First-principles data

1. tetragonal Al2WO6 (P42/mnm, No. 136): r²SCAN+U compression modulus 242 GPa
2. monoclinic KBaTiNbO6 (Pm, No. 6): r2SCAN compression modulus 116 GPa
3. CaMg2WN4 (Pmn21): r2SCAN compression modulus 116 GPa
4. rhombohedral Li2SnSe2Cl2 (R-3m, No. 166): r2SCAN compression modulus 19 GPa